compound & space group & case & theory & remark & formation energy [eV] \\
\hline
NbW$_2$SnS$_8$ & No. 156 & neutral point defect $\mathrm{Vac_{S}}$ (site 1 of 8), 36-atom simulation cell, with respect to the elemental phases & DFT-HSE06 & doubtful: it includes the strain energy of another functional's geometry & 3.81 \\
Ir$_2$NiCu$_2$Al$_3$ & No. 35 & neutral point defect $\mathrm{H_{i}}$, 32-atom simulation cell, with respect to the elemental phases & r²SCAN+rVV10 & - & 0.49 \\
ordered Ca$_4$As$_{2.5}$P$_{0.5}$ & No. 82 & neutral point defect $\mathrm{As_{i}}$, 28-atom simulation cell, with respect to the elemental phases & DFT-HSE06 & doubtful: it includes the strain energy of another functional's geometry & -0.26 \\
Ba$_2$Pt$_3$PdZn$_4$ & No. 115 & neutral point defect $\mathrm{Zn_{Pt}}$ (4-fold site), 30-atom simulation cell, with respect to the elemental phases & r²SCAN+D3(BJ)-ATM & - & 1.39 \\
BaOsBiO6 & P312 & neutral O interstitial, 27-atom cell, from the pure elements & DFT-r2SCAN & doubtful & -0.27 \\
Fe$_6$Pt$_5$Ni & No. 71 & neutral point defect $\mathrm{Vac_{Pt}}$ (site 3 of 3), 36-atom simulation cell, with respect to the elemental phases & DFT-r2SCAN & doubtful: it includes the strain energy of another functional's geometry & 2.04 \\
ScBiS$_2$ & No. 1 & neutral point defect $\mathrm{Vac_{S}}$ (site 4 of 4), 32-atom simulation cell, with respect to the elemental phases & DFT (LDA) & doubtful: it includes the strain energy of another functional's geometry & 2.83 \\
LiLa$_2$RuO$_6$ & No. 14 & neutral point defect $\mathrm{Vac_{La}}$, 40-atom simulation cell, with respect to the elemental phases & DFT-r2SCAN & not the ground state & 11.68 \\
Yb2FeS4 & Fd-3m & neutral Fe vacancy, 28-atom cell, from the pure elements & SOGGA11 & doubtful: it includes the strain energy of another functional's geometry & 0.49 \\
KAlC$_2$O$_6$ & No. 148 & neutral point defect $\mathrm{O_{i}}$, 40-atom simulation cell, with respect to the elemental phases & MACE-MPA-0+D3(BJ) (machine-learned potential) & - & 2.00 \\
Hf$_3$CuZn$_8$ & No. 8 & neutral point defect $\mathrm{N_{i}}$, 36-atom simulation cell, with respect to the elemental phases & PET-OMAD-S (machine-learned potential) & - & -0.88 \\
W2SSe3 & Imm2 & neutral Li interstitial, 24-atom cell, from the pure elements & rVV10 & doubtful: the cells may differ in a second way, such as a distortion that only some of them made, so their differences needn't come from the stated change & -0.17 \\
Sn2Ge3SiN8 & Imm2 & neutral N vacancy (next to 2 Ge and 2 Sn), 28-atom cell, from the pure elements & BEEF-vdW & doubtful: it includes the strain energy of another functional's geometry & 1.15 \\
Cd$_2$Zn$_4$S$_5$Se & No. 8 & neutral point defect $\mathrm{Se_{i}}$, 36-atom simulation cell, with respect to the elemental phases & MS0 & doubtful: it includes the strain energy of another functional's geometry & 1.79 \\
MgPtSn & F-43m & neutral Pt vacancy, 24-atom cell, from the pure elements & rMS-RPBEl & - & 2.18 \\
Sc3Ge4 & Cmcm & neutral Ge-on-Sc antisite (8-fold site), 42-atom cell, Sc-rich & DFT-HSE06 & doubtful: it includes the strain energy of another functional's geometry & 5.15 \\
YB2C2 & P4/mbm & neutral B vacancy, 40-atom cell, from the pure elements & DFT-PBEsol & - & 3.07 \\
SbSe$_2$ & - & neutral point defect $\mathrm{Vac_{Sb}}$ in a sheet, Se-rich environment, 48 atoms per supercell & DFT-HSE06 & doubtful: it includes the strain energy of another functional's geometry & 1.17 \\
Mg$_2$BiO$_4$ & No. 141 & neutral point defect $\mathrm{Vac_{Bi}}$, 28-atom simulation cell, with respect to the elemental phases & SevenNet-l3i5 (machine-learned potential) & - & 6.55 \\
Nb$_2$FePtSn$_2$ & No. 122 & neutral point defect $\mathrm{Nb_{Fe}}$, 24-atom simulation cell, with respect to the elemental phases & DFT-r2SCAN & - & 3.22 \\
Na$_2$LiCoH$_6$ & No. 164 & neutral point defect $\mathrm{O_{i}}$, 60-atom simulation cell, with respect to the elemental phases & r²SCAN-L & doubtful: it includes the strain energy of another functional's geometry & -2.68 \\
FeRhNi6 & P4/mmm & neutral Fe vacancy, 32-atom cell, from the pure elements & SevenNet-0 (machine-learned potential) & - & 1.64 \\
ordered Hf$_{0.4}$Zr$_{0.4}$Ti$_{0.2}$Se$_2$ & No. 156 & neutral point defect $\mathrm{Zr_{Hf}}$ (site 1 of 2), 45-atom simulation cell, with respect to the elemental phases & rVV10 & - & -0.11 \\
Rb$_2$OsF$_6$ & No. 225 & neutral point defect $\mathrm{F_{i}}$, 36-atom simulation cell, with respect to the elemental phases & r²SCAN+D3(BJ)-ATM & doubtful: it includes the strain energy of another functional's geometry & -2.53 \\